Relaxed structures from a DFT study of acetylacetone (enol) adsorbed on bare Si(111), with adatoms and rest atoms (2×2)

They can include metastable forms and reference structures, such as a clean host or a free molecule. Learned potentials proposed many of the starting structures, and made any amorphous part.

A slab (C5H20O2Si75), relaxed in r2SCAN+rVV10 with the first 36 atoms held:
102
Lattice="13.3149 0 0 -6.6574 11.531 0 0 0 31" pbc="T T F"
H 2.221 0.004 5
H 8.894 0.004 5.002
H 5.543 1.939 5.002
H 12.199 1.91 5.002
H 2.236 3.848 5.002
H 8.879 3.847 5
H -1.115 5.782 5.002
H 5.541 5.754 5.002
H -4.421 7.691 5.002
H 2.221 7.691 5
H -1.116 9.598 5.002
H 5.543 9.626 5.002
Si 2.219 0 6.497
Si 8.877 0 6.497
Si -1.11 1.922 6.497
Si 5.548 1.922 6.497
Si 2.219 3.844 6.497
Si 8.877 3.844 6.497
Si -1.11 5.766 6.497
Si 5.548 5.766 6.497
Si -4.438 7.687 6.497
Si 2.219 7.687 6.497
Si -1.11 9.609 6.497
Si 5.548 9.609 6.497
Si 0 0 7.282
Si 6.657 0 7.282
Si 3.329 1.922 7.282
Si 9.986 1.922 7.282
Si 0 3.844 7.282
Si 6.657 3.844 7.282
Si -3.329 5.766 7.282
Si 3.329 5.766 7.282
Si 0 7.687 7.282
Si 6.657 7.687 7.282
Si -3.329 9.609 7.282
Si 3.329 9.609 7.282
Si 0.065 0.003 9.626
Si 3.294 1.872 9.623
Si 9.961 1.998 9.636
Si 6.73 3.852 9.629
Si 9.955 5.705 9.613
Si 3.282 5.831 9.637
Si 0.066 7.685 9.615
Si -3.349 9.646 9.612
Si 3.291 9.552 9.627
Si 6.671 0.002 9.663
Si -0.002 3.853 9.683
Si 6.656 7.682 9.666
Si 11.091 0.003 10.071
Si 4.44 3.852 10.07
Si -2.211 7.667 10.07
Si 4.453 0.003 10.467
Si 1.105 1.933 10.52
Si 7.763 1.916 10.517
Si 1.091 5.762 10.549
Si 7.768 5.781 10.524
Si 4.452 7.692 10.521
Si 1.101 9.618 10.518
Si 7.765 9.599 10.483
Si -2.201 3.861 10.551
Si 11.084 0.036 12.343
Si 4.429 3.885 12.344
Si -2.214 7.688 12.295
Si 4.434 0.001 12.848
Si 1.147 1.874 12.941
Si 7.849 2.065 12.924
Si 7.853 5.659 12.927
Si 4.286 7.705 12.929
Si 1.169 9.49 12.917
Si -5.528 9.618 12.872
Si 10.97 3.919 12.97
Si 1.122 5.92 12.968
Si 8.967 0.005 13.446
Si 5.508 5.702 13.447
Si -1.175 9.475 13.433
Si 12.116 1.86 13.479
Si 5.506 2.055 13.451
Si 2.327 3.896 13.479
Si -4.274 7.678 13.461
Si 5.471 9.724 13.463
Si -1.222 5.981 13.596
Si -4.387 11.474 13.728
Si 8.875 3.858 14.041
Si 2.215 7.708 14.04
Si 11.071 0.002 14.745
Si 4.455 3.875 14.744
Si -2.331 7.93 14.888
C -4.346 11.17 15.725
O -5.135 10.016 15.996
H 0.578 0.889 16.052
H 2.119 1.758 16.167
H -4.532 9.273 16.151
C -2.942 11.062 16.231
H 4.198 0.486 16.417
C 1.612 0.817 16.395
O -2.69 8.684 16.375
H -0.143 9.485 16.533
C -2.217 9.979 16.56
C -0.857 10.027 17.162
H -0.511 11.052 17.287
H 1.608 0.668 17.478
H -0.864 9.531 18.136

A slab (C5H20O2Si75), relaxed in r2SCAN+rVV10 with the first 36 atoms held:
102
Lattice="13.3149 0 0 -6.6574 11.531 0 0 0 31" pbc="T T F"
H 2.221 0.004 5
H 8.894 0.004 5.002
H 5.543 1.939 5.002
H 12.199 1.91 5.002
H 2.236 3.848 5.002
H 8.879 3.847 5
H -1.115 5.782 5.002
H 5.541 5.754 5.002
H -4.421 7.691 5.002
H 2.221 7.691 5
H -1.116 9.598 5.002
H 5.543 9.626 5.002
Si 2.219 0 6.497
Si 8.877 0 6.497
Si -1.11 1.922 6.497
Si 5.548 1.922 6.497
Si 2.219 3.844 6.497
Si 8.877 3.844 6.497
Si -1.11 5.766 6.497
Si 5.548 5.766 6.497
Si -4.438 7.687 6.497
Si 2.219 7.687 6.497
Si -1.11 9.609 6.497
Si 5.548 9.609 6.497
Si 0 0 7.282
Si 6.657 0 7.282
Si 3.329 1.922 7.282
Si 9.986 1.922 7.282
Si 0 3.844 7.282
Si 6.657 3.844 7.282
Si -3.329 5.766 7.282
Si 3.329 5.766 7.282
Si 0 7.687 7.282
Si 6.657 7.687 7.282
Si -3.329 9.609 7.282
Si 3.329 9.609 7.282
Si 0.065 0.011 9.626
Si 3.307 1.888 9.614
Si 9.943 1.985 9.63
Si 6.711 3.845 9.618
Si 9.939 5.705 9.631
Si 3.301 5.816 9.62
Si 0.076 7.679 9.633
Si 3.299 9.54 9.632
Si -3.353 9.67 9.627
Si 6.67 0.004 9.665
Si 0.002 3.859 9.665
Si 6.646 7.669 9.665
Si 11.089 0.001 10.064
Si 4.44 3.853 10.115
Si -2.216 7.682 10.066
Si 4.459 0.014 10.491
Si 1.11 1.949 10.492
Si 7.754 1.919 10.525
Si -2.203 3.845 10.511
Si 1.116 5.752 10.538
Si 7.751 5.77 10.534
Si 4.448 7.678 10.537
Si 1.102 9.621 10.517
Si 7.753 9.588 10.467
Si 4.442 3.848 12.346
Si -2.207 7.673 12.34
Si 4.427 11.527 12.338
Si 4.447 0.038 12.889
Si 1.145 1.97 12.891
Si 7.808 2.042 12.93
Si 10.955 3.853 12.916
Si 7.769 5.64 12.943
Si 1.212 5.859 12.949
Si 4.307 7.633 12.946
Si 1.194 9.481 12.925
Si -5.543 9.618 12.859
Si 8.972 0.009 13.446
Si -1.138 5.851 13.446
Si 12.134 1.83 13.451
Si 5.482 2.105 13.548
Si -4.323 7.641 13.454
Si -1.149 9.497 13.457
Si 5.451 9.681 13.455
Si 2.215 0.012 13.591
Si 2.444 3.88 13.577
Si 5.435 5.591 13.558
Si 8.874 3.848 13.991
Si 2.221 7.685 14.031
Si 11.086 0.002 14.738
Si -2.213 7.673 14.74
Si 4.512 3.739 15.104
H -4.471 11.51 15.086
O 3.601 2.802 16.36
O 5.747 4.139 16.355
H 8.289 3.485 16.78
H 3.173 0.147 17.03
C 6.247 3.242 17.149
C 4.187 1.987 17.183
C 5.536 2.096 17.498
C 7.609 3.528 17.648
C 3.318 0.937 17.774
H 2.333 1.351 17.99
H 7.661 4.552 18.02
H 5.984 1.378 18.169
H 7.93 2.823 18.411
H 3.756 0.499 18.667

A slab (C5H20O2Si75), relaxed in r2SCAN+rVV10 with the first 36 atoms held:
102
Lattice="13.3149 0 0 -6.6574 11.531 0 0 0 31" pbc="T T F"
H 2.221 0.004 5
H 8.894 0.004 5.002
H 5.543 1.939 5.002
H 12.199 1.91 5.002
H 2.236 3.848 5.002
H 8.879 3.847 5
H -1.115 5.782 5.002
H 5.541 5.754 5.002
H -4.421 7.691 5.002
H 2.221 7.691 5
H -1.116 9.598 5.002
H 5.543 9.626 5.002
Si 2.219 0 6.497
Si 8.877 0 6.497
Si -1.11 1.922 6.497
Si 5.548 1.922 6.497
Si 2.219 3.844 6.497
Si 8.877 3.844 6.497
Si -1.11 5.766 6.497
Si 5.548 5.766 6.497
Si -4.438 7.687 6.497
Si 2.219 7.687 6.497
Si -1.11 9.609 6.497
Si 5.548 9.609 6.497
Si 0 0 7.282
Si 6.657 0 7.282
Si 3.329 1.922 7.282
Si 9.986 1.922 7.282
Si 0 3.844 7.282
Si 6.657 3.844 7.282
Si -3.329 5.766 7.282
Si 3.329 5.766 7.282
Si 0 7.687 7.282
Si 6.657 7.687 7.282
Si -3.329 9.609 7.282
Si 3.329 9.609 7.282
Si 3.293 1.855 9.628
Si 9.941 1.962 9.606
Si 6.711 3.82 9.602
Si -3.329 5.766 9.625
Si 3.273 5.825 9.638
Si 0.038 7.691 9.639
Si 3.292 9.549 9.623
Si -3.34 9.643 9.646
Si -6.576 11.517 9.635
Si 6.659 0.015 9.679
Si 0.02 3.845 9.651
Si 6.647 7.711 9.65
Si 4.428 3.842 10.062
Si 4.444 11.525 10.059
Si -2.198 7.713 10.306
Si -2.208 3.831 10.385
Si 7.744 5.766 10.366
Si 4.452 0.003 10.523
Si 1.101 1.932 10.517
Si 1.078 5.76 10.549
Si 4.448 7.685 10.512
Si 1.104 9.628 10.495
Si 7.772 1.931 10.551
Si -5.535 9.587 10.55
Si 4.418 3.849 12.334
Si 4.461 11.522 12.33
Si -2.2 7.71 12.608
Si 11.074 3.805 12.722
Si 7.738 5.719 12.695
Si 4.345 0.022 12.922
Si 1.195 1.793 12.925
Si 4.301 7.701 12.921
Si 1.168 9.553 12.878
Si 7.849 2.068 12.999
Si 1.146 5.865 12.976
Si -5.476 9.705 12.977
Si 12.171 1.808 13.426
Si 5.468 5.675 13.425
Si 9.014 0.019 13.459
Si 5.495 2.049 13.476
Si 2.328 3.842 13.455
Si -1.21 5.754 13.534
Si 8.91 7.597 13.466
Si 5.497 9.709 13.456
Si -1.116 9.597 13.6
Si 8.986 4.043 13.747
Si 2.247 0.004 14.023
Si 2.208 7.725 13.965
Si 11.104 0.011 14.731
Si 4.442 3.862 14.735
Si -3.164 6.131 14.971
H 0.403 7.942 15.519
C -1.128 9.183 15.546
O -0.554 7.889 15.713
H 0.732 10.253 15.892
C -2.513 9.182 16.095
H -2.933 10.176 16.215
H -0.723 11.234 16.152
C -0.291 10.237 16.278
O -2.991 6.839 16.459
C -3.305 8.188 16.536
H 7.903 7.891 16.599
C -4.636 8.421 17.162
H -4.884 9.481 17.191
H -0.256 10.002 17.345
H 8.667 8.017 18.177

A slab (C5H20O2Si75), relaxed in r2SCAN+rVV10 with the first 36 atoms held:
102
Lattice="13.3149 0 0 -6.6574 11.531 0 0 0 31" pbc="T T F"
H 2.221 0.004 5
H 8.894 0.004 5.002
H 5.543 1.939 5.002
H 12.199 1.91 5.002
H 2.236 3.848 5.002
H 8.879 3.847 5
H -1.115 5.782 5.002
H 5.541 5.754 5.002
H -4.421 7.691 5.002
H 2.221 7.691 5
H -1.116 9.598 5.002
H 5.543 9.626 5.002
Si 2.219 0 6.497
Si 8.877 0 6.497
Si -1.11 1.922 6.497
Si 5.548 1.922 6.497
Si 2.219 3.844 6.497
Si 8.877 3.844 6.497
Si -1.11 5.766 6.497
Si 5.548 5.766 6.497
Si -4.438 7.687 6.497
Si 2.219 7.687 6.497
Si -1.11 9.609 6.497
Si 5.548 9.609 6.497
Si 0 0 7.282
Si 6.657 0 7.282
Si 3.329 1.922 7.282
Si 9.986 1.922 7.282
Si 0 3.844 7.282
Si 6.657 3.844 7.282
Si -3.329 5.766 7.282
Si 3.329 5.766 7.282
Si 0 7.687 7.282
Si 6.657 7.687 7.282
Si -3.329 9.609 7.282
Si 3.329 9.609 7.282
Si 0.071 0.015 9.616
Si 3.307 1.843 9.64
Si 9.965 2.006 9.641
Si 6.726 3.832 9.613
Si 9.976 5.732 9.639
Si 3.303 5.824 9.613
Si 0.009 7.688 9.637
Si -3.339 9.642 9.64
Si 3.313 9.552 9.606
Si 6.659 0.012 9.658
Si 0 3.838 9.665
Si 6.665 7.686 9.652
Si 11.099 0.008 10.056
Si 4.441 3.838 10.057
Si -2.247 7.686 10.31
Si 1.117 9.624 10.422
Si 1.112 1.936 10.525
Si 7.769 1.912 10.52
Si 1.107 5.756 10.454
Si 7.758 5.759 10.463
Si 4.461 7.687 10.493
Si 7.758 9.615 10.462
Si -2.188 3.871 10.563
Si -2.189 11.508 10.553
Si 11.068 0.059 12.327
Si 4.399 3.814 12.328
Si -2.297 7.7 12.615
Si 7.772 5.634 12.833
Si 1.185 5.857 12.819
Si 1.214 9.543 12.771
Si -5.55 9.731 12.834
Si 1.177 1.792 12.94
Si 7.836 2.08 12.931
Si 4.312 7.693 12.894
Si 10.989 3.873 13.003
Si -2.296 11.509 12.986
Si 8.969 0.03 13.422
Si 2.312 3.839 13.442
Si 5.467 5.659 13.414
Si 5.46 9.729 13.415
Si 12.148 1.829 13.473
Si 5.492 2.033 13.464
Si 8.766 7.683 13.467
Si -1.025 9.501 13.522
Si -1.073 5.896 13.575
Si 2.185 7.708 13.852
Si 8.858 3.901 14.024
Si -4.443 11.477 13.978
Si 4.432 3.873 14.724
Si 4.42 11.512 14.722
H 8.814 7.665 14.956
Si -0.887 7.72 15.166
O -2.312 7.968 16.125
H -3.918 10.187 16.38
O 0.191 7.795 16.523
C -2.329 8.964 16.979
H -4.413 8.767 17.294
H 2.057 9.439 17.331
C -3.651 9.544 17.25
C 0.064 8.795 17.362
C -1.147 9.455 17.535
C 1.309 9.149 18.078
H -3.66 10.161 18.146
H -1.197 10.289 18.219
H 1.707 8.267 18.582
H 1.161 9.956 18.791
